[DFT (PBEsol)] MgYCuP2 (P3m1, no. 156), (11-20) face, 8.0 Å thin film: ionization energy = 3.87 eV
[r2SCAN meta-GGA] BaPtAl2 (R3m, no. 160): density of states within about 0.4 eV of the Fermi energy = 0.648 states/eV per atom
[HSE06 hybrid DFT] BaPtGe3 (I4mm, no. 107) (remark: doubtful: it includes the strain energy of another functional's geometry): ΔH_f = -0.69 eV/atom
[DFT-LDA] PbGaF5 (C2/c): hole effective mass (harmonic mean over directions) = 2.202 m₀
[PET-OMAD-S (machine-learned potential)] LaIr2PdAl4 (R-3m, no. 166), (10-10) face, 6.1 Å thin film: surface energy = 1.65 J/m^2
[r2SCAN+rVV10] Ge2Si (P-3m1, no. 164), point defect V_Ge^× (next to 3 Ge and 1 Si), in the germanium-rich limit, using a cell of 24 atoms (remark: doubtful): defect formation energy = 2.76 eV
[r2SCAN meta-GGA] Y3Sc2InN6 (C2/m, no. 12), (100) face, 15.0 Å thin film: EA = 2.60 eV
[HSE06 hybrid DFT] TaO2F (Imma), neutral O vacancy (site 1 of 2), 32-atom cell: calculated largest energy gap near the Fermi level = 3.395 eV, calculated energy separation between the highest filled and lowest empty states = 0.000 eV, largest single-site spin moment (m_max) = 0.122 Bohr magnetons; vs measured: undoped TaO2F (Pm-3m): optical gap = 4.1 eV (powder, diffuse reflectance)